Calculations on an N atom (in C6H6N; bonded to H and C, and to Y of the surface) of the adsorbed product of the step OH* + aniline → NHPh* + H2O on hydroxylated cubic bixbyite Y2O3(111) (3.1 bridging OH/nm²) (adsorbed at an areal density of 0.52/nm²) with HSE06 ΔSCF on r²SCAN+rVV10 geometries (remark: not checked against measurements; the product may have lower forms) yield a N 1s core-level shift with respect to N bound to 2 H and C in gaseous aniline of -3.82 eV.